crystal, space group, method, ΔH_mix relative to BiGaO3 (R3c) and YGaO3 (R3c) [meV/atom], hole conductivity effective mass (directional harmonic mean) [mₑ]
YBiGa2O6, R3, GGA-PBE, 12.66, 1.931